We ran r2SCAN on substitutional Ag on Si sites at the (112)[1-10] symmetric tilt grain boundary of C11b-MoSi2 (substitutional at a Si site 2.8 Å from the GB plane, one solute per 0.82 nm²) (remark: not checked against measurements) and found that its solute binding energy relative to a substitutional site in bulk MoSi2, negative if bound is -0.42 eV.
When the reaction GaCl3 → GaCl2* + Cl* at a full inhibitor layer of butanethiol (bound by BuSH → C4H9S* + ½ H2; 5.9 per nm²) on bare Mo(110) (1.54 nm² cell, gas at 10 Pa) is calculated with transition-state theory on optB88-vdW//r²SCAN+rVV10 (remark: not checked against measurements; from a constrained structure, not a true saddle; other bonds change too; the inhibitors move aside, over an unknown barrier; the top may be a constrained point on the way into the layer; with estimated vibrations), the log10 of the first-order rate constant for reaction of the adsorbed species, in s⁻¹, at 250 °C is -4.3.
When COOH* → CO* + OH* on Si-terminated Mo5Si3(110) is calculated with harmonic transition-state theory on RPBE//rev-vdW-DF2, the log10 of the forward rate constant in s⁻¹ at 200 °C is 9.2, the log10 of the forward rate constant in s⁻¹ at 300 °C is 9.9, the log10 of the forward rate constant in s⁻¹ at 400 °C is 10.5 and the log10 of the reverse rate constant in s⁻¹ at 300 °C, per site at unit coverages is -0.3.
When gaseous GaH2(NHMe) (name: dihydrido(methylamido)gallium) is calculated with binary-encounter-Bethe (BEB) theory on Hartree-Fock orbitals with an ωB97M-V threshold (remark: not checked against measurements), the total electron-impact ionization cross section at 70 eV is 8.99 Å², the total electron-impact ionization cross section at 100 eV is 8.77 Å², the total electron-impact ionization cross section at 200 eV is 7.11 Å², the total electron-impact ionization cross section at 500 eV is 4.36 Å² and the total electron-impact ionization cross section at 1000 eV is 2.73 Å².
We ran ωB97M-V//r²SCAN+rVV10 on the etch step *HfF4 + *O + HF(g) + H2O(g) → *HfF4-F + *O-H + H2O(g) (HF splitting its H-F bond over HfF4 and O, with H2O as the proton's relay) on amorphous HfO2 with 6.7 F per nm² (at a site where one Hf atom starts bonded to O at 1.96, O at 2.03, O at 2.03, F at 2.16, F at 2.18, F at 2.25, F at 2.43 Å, 1.19 nm² cell) (remark: not checked against measurements; one patch of a glass that a learned potential made; one site of one small amorphous model; the surface is metastable, as it has a lower form) and found that its total adsorption energy of both molecules before reaction, negative if bound is -1.89 eV.
We ran r2SCAN on an interstitial Mo atom (Mo_i) in α-aluminum(III) oxide (charge 0, atom: O with 4 Al at 1.85 to 2.16 Å and 1 Mo at 2.19 Å, 2.2 Å from the defect) and found that its O Bader charge q (ground state) is -1.65 e and its defect-induced change in the Bader charge on oxygen is 0.02 e.
We ran r2SCAN on the asymmetric 38.8° grain boundary (-8 -11 10)/(16 -5 -2) (Σ95) in CsCl-type NiAl and found that its r_max of the interstitial voids (to the nearest nucleus) is 2.02 Å.
When the gas-phase dissociation InH3(PMe3)⁺ (in loosely held pieces) → InH3⁺ (as loosely held pieces) + PMe3 is calculated with ωB97M-V//ωB97X-D3(BJ) (remark: not checked against measurements), the energy change on dissociation at 0 K is 3.56 eV.
We ran r²SCAN+rVV10 on dicobalt hexacarbonyl tert-butylacetylene adsorbed on α-cristobalite SiO2(101) with 2.4 OSiMe3 and 2.4 OH per nm² (intact molecule, surface coverage 0.61 nm^-2) (remark: one of several forms of this termination) and found that its surface distortion energy is 0.04 eV, its deformation energy of the adsorbate is 0.02 eV, its interaction term of the adsorption energy, with adsorbate and surface in their deformed geometries is -0.73 eV and its Ec^nl contribution to E_ads is -0.57 eV.
When an O atom (bonded to 1 In and 3 Zn; 3.79 Å from the defect) at interstitial H (charge -1; as a hydroxyl; nearest metals Zn at 2.2 Å, Zn at 2.7 Å, In at 2.7 Å, Zn at 2.7 Å and Zn at 2.8 Å) in amorphous In-Ga-Zn oxide (In:Ga:Zn = 1:1:4) is calculated with r2SCAN (remark: such values missed their lab check; a learned potential made the glass; it may ionize in a larger cell; metals trap two of the electrons, and in HSE06 such forms are almost never as stable as charge +1; the sign means little, as η is near 1), the ¹⁷O quadrupole coupling constant (C_Q) is 1.78 MHz and the EFG asymmetry parameter η is 0.92.
When substitutional Re on the Ga site (Re_Ga) in InGaZnO4 (indium gallium zinc oxide) (P2/m, No. 10) (ordered cations, spin moment of 0 μB in the +4 charge state and 1 μB in the +3 charge state) is calculated with DD-r²SCAN (remark: an unsure charge correction; the carrier changes its orbital on the way; such barriers missed their lab check, and real ones can be far lower), the non-radiative electron-capture barrier by Marcus theory, starting from charge state +4 is 0.94 eV, the classical activation energy for hole capture at charge +3, from the CC diagram is 0.00 eV and the Marcus-theory energy barrier to hole capture, initial charge +3 is 0.00 eV.
When an inhibitor layer of (dimethylamino)trimethylsilane (bound by SiMe3(NMe2) → SiC3H9* + C2H6N*) on W(110) surface covered by half a monolayer of oxygen on triply coordinated sites in a (2×1) pattern (1.70 nm² supercell) is calculated with r²SCAN+rVV10 (remark: this method missed its lab check on layers' densities and losses; sensitive to the site), the incremental reaction energy per molecule from 0 to 0.6 molecules per nm² is -1.96 eV, the incremental reaction energy per molecule from 0.6 to 1.2 molecules per nm² is -1.70 eV and the incremental reaction energy per molecule from 1.2 to 1.8 molecules per nm² is -0.65 eV.
When gaseous IrF5 (name: iridium pentafluoride) is calculated with binary-encounter-Bethe (BEB) theory on Hartree-Fock orbitals with an ωB97M-V threshold (remark: not checked against measurements; its ionization threshold is unsure; Hartree-Fock's electronic state may differ from DFT's), the peak electron-impact TICS is 8.30 Å² and the electron impact energy at maximum σ_ion is 126 eV.
We ran r²SCAN ΔSCF on r²SCAN+rVV10 geometries on an N atom (in C2H6N; bonded to 2 C, and to In of the surface) of the adsorbed product of the step SiMe3(NMe2) → SiMe3* + NMe2* on bare InP (110) substrate (surface coverage 0.68 nm⁻²) (remark: its lab check passed, but had no case like this; the product may have lower forms) and found that its nitrogen 1s ionisation energy referred to the adsorbate-free surface's vacuum level after calibration against a single measured line is 401.69 eV.
We ran r²SCAN + transition-state theory with a kT/h prefactor on a •C≡Si_3 centre near the polar-face 4H-SiC/SiO2 interface (0.8 Å into the 4H-SiC from interface 2, the C face, (000-1), of 4H-SiC against SiO2, total charge 0, reaction: C-H → bare C + H in a nearby bond) (remark: one path at one site in one model; the same calculation in HSE06 missed its lab check) and found that its log10 kf (kf in s⁻¹, ZPE-corrected) at 125 °C is -29.8, its log10 kf (kf in s⁻¹, ZPE-corrected) at 400 °C is -12.1, its log10 of the ZPE-corrected reverse rate constant in s⁻¹ at 125 °C is 10.8 and its log10 of the ZPE-corrected reverse rate constant in s⁻¹ at 400 °C is 11.9.
When the reaction NH2* → NH* + H* on Si-terminated NiSi2(111) is calculated with rev-vdW-DF2, the length of the breaking N-H bond in the transition state is 1.57 Å, the modulus of the imaginary harmonic frequency of the transition structure on a rigid slab is 1216 cm⁻¹, the total net Bader charge of the adsorbed species in the TS geometry is -1.22 e and the zero-point vibrational energy correction to the forward reaction barrier is -0.16 eV.